excess Ti atom in non-crystalline Pd80Si20, optimized from starting points in the largest free-volume pockets, avg. over sites | r²SCAN (remark: a learned potential made the glass) | q_Bader(Ti) at the energy minimum: 1.57 e | Bader atomic volume of Ti in the relaxed resting position: 9.2 Å^3 | magnetic moment of Ti at its equilibrium site: 0 μB | d_min(Ti–X) at rest, X = any neighbouring atom: 2.42 Å
(111)-oriented CoSi2 with a bare surface ending in the atomic planes Si, Co, Si, Ti atom (in Br3Ti; bonded to 3 Br, and to 4 Si and 3 Co of the surface) of reacted TiBr4 (split into Br3Ti (on Co and Si) and Br (on Co and Si)), areal coverage of 0.91 per square nanometer | r2SCAN on r2SCAN+rVV10 geometries (remark: other products may be lower) | Bader effective charge of titanium in the ground state: 1.57 e | q_Bader(Ti) with the core hole (hole charge included): 1.18 e | gain in QTAIM electron population of the adsorbate due to the core hole (exaggerates the charge transfer): 1.30
interstitial Ti solute atom in hydrogenated amorphous silicon carbonitride SiCN:H (21% H), charge +3 e, most stable site in each amorphous cell, cell-averaged | r²SCAN (remark: the glass is a bond-switching model; the guest binds to a flaw of the glass in some cells) | net atomic charge of Ti from Bader analysis: 1.74 e | total magnetisation: 1 μB
excess Ti atom in non-crystalline Zr41Si11N48, optimized from starting points in the largest free-volume pockets, avg. over sites | r²SCAN (remark: a learned potential made the glass) | Bader charge of Ti at the saddle point of the lowest-barrier hop: 1.42 e | atoms-in-molecules (AIM) volume of Ti at the saddle of the easiest diffusion jump: 11.7 Å^3 | magnetic moment of Ti at the easiest hop's saddle: 0.5 μB | minimum Ti–neighbour separation at the saddle point of the most facile hop: 1.97 Å
excess Ti atom in non-crystalline Hf41Si11N48, optimized from starting points in the largest free-volume pockets, avg. over sites | r²SCAN (remark: a learned potential made the glass) | Bader charge of Ti at the saddle point of the lowest-barrier hop: 1.38 e | atoms-in-molecules (AIM) volume of Ti at the saddle of the easiest diffusion jump: 11.1 Å^3 | magnetic moment of Ti at the easiest hop's saddle: 0.3 μB | minimum Ti–neighbour separation at the saddle point of the most facile hop: 1.97 Å
pristine Rh(111), Ti atom (bonded to 4 O, and to Rh of the surface) of intact adsorbed Ti(OMe)4, areal coverage of 1.01 per square nanometer | r2SCAN on r2SCAN+rVV10 geometries | Bader effective charge of titanium in the ground state: 2.02 e | q_Bader(Ti) with the core hole (hole charge included): 1.70 e | gain in QTAIM electron population of the adsorbate due to the core hole (exaggerates the charge transfer): 1.07
bare C54-phase TiSi2(001), surface Ti atom (bonded to 8 Si, and to N of the adsorbate; 0.1 Å above the adsorbate-free surface's top heavy atom) beside reacted HfCp(NMe2)3 (split into C6H18HfN3 (on Si and Ti) and C5H5 (on Ti)), areal coverage of 0.64 per square nanometer | r2SCAN on r2SCAN+rVV10 geometries (remark: the thin slab distorts; the surface is metastable, as it has a lower form; other products may be lower) | Bader effective charge of titanium in the ground state: 1.37 e | q_Bader(Ti) with the core hole (hole charge included): 0.97 e
anatase TiO2(001) hydroxylated to 4.7 terminal OH groups/nm², Ti atom (in C2H8NOTi; bonded to O and N, and to 2 O of the surface) of the adsorbed product of the step (O)2Ti(NMe2)2* + H2O → (O)2Ti(NMe2)(OH)* + HNMe2 (earlier: Ti(NMe2)4 binds at O-H and loses NMe2 as HNMe2, then the grafted group loses NMe2 as HNMe2 to another O-H), areal coverage of 0.78 per square nanometer | r2SCAN on r2SCAN+rVV10 geometries (remark: the real surface's full reconstruction is left out; one NMe2 had taken a further hydrogen beforehand, which the equation doesn't show; the product may have lower forms) | Bader effective charge of titanium in the ground state: 2.21 e
orthorhombic Hf0.5Zr0.5O2 between TiN(111) electrodes, Ti atom (bonded to 2 O at 2.01 to 2.12 Å, 3 N at 2.07 to 2.16 Å and 1 Al at 2.88 Å; bonded to the added Al; in the electrode's outer plane that the polarization points towards) at Al on Zr's site (2.8 Å into the orthorhombic Hf0.5Zr0.5O2 from the electrode's outer plane that the polarization points towards) in a stack | r²SCAN (remark: one small model of the interface; the stack's own moments are left out) | Bader atomic charge QB(Ti) in the electronic ground state: 1.62 e
TiN(001)/a-Ta2O5/TiN(001) stack with 5.2 extra O atoms per nm², Ti atom (bonded to 1 O at 1.80 Å and 4 N at 1.98 to 2.28 Å; 2.3 Å from the defect's centre; in the electrode's outer plane) at an N vacancy (in the electrode's outer plane) in a stack | r²SCAN (remark: one small model of the interface) | Bader atomic charge QB(Ti) in the electronic ground state: 1.93 e
4H-SiC, O–Ti complex (O(C)–Ti(Si)), 4H polytype, charge +2, on the C site with 4 Si at 1.88 to 1.90 Å and the Si site with 4 C at 1.88 to 1.89 Å, atom: Ti with 3 C at 1.97 to 2.01 Å and 1 O at 2.05 Å, part of the defect | r²SCAN | ground-state partial charge on titanium from Bader analysis: 1.79 e
amorphous HfO2 between TiN(001) electrodes, Ti atom (bonded to 1 H at 1.77 Å and 6 N at 2.11 to 2.17 Å; bonded to the added H; 2.1 Å into the electrode from the electrode's outer plane) at interstitial H (3.2 Å into the electrode from the electrode's outer plane) in a stack | r²SCAN (remark: one small model of the interface; the stack has a lower, rebuilt form) | Bader atomic charge QB(Ti) in the electronic ground state: 1.80 e
amorphous Al2O3 between TiN(001) electrodes with 5.2 more O per nm², Ti atom (bonded to 4 N at 1.98 to 2.17 Å and 2 O at 2.15 to 2.22 Å; 3.2 Å from the defect's centre; in the electrode's outer plane) at Al on N's site (2.1 Å into the amorphous Al2O3 from the electrode's outer plane) in a stack | r²SCAN (remark: one small model of the interface; the stack has a lower, rebuilt form; includes a wider rearrangement of the stack; atoms move off their sites) | Bader atomic charge QB(Ti) in the electronic ground state: 1.95 e
TaB2 (space group #191), added Ti atom, in a B site, the original B pushed off it | r²SCAN | q_Bader(Ti): 0.93 e | magnetic moment on the Ti atom: 0 μB | relaxation volume: 25.3 Å^3 | shortest Ti-B interatomic distance: 1.99 Å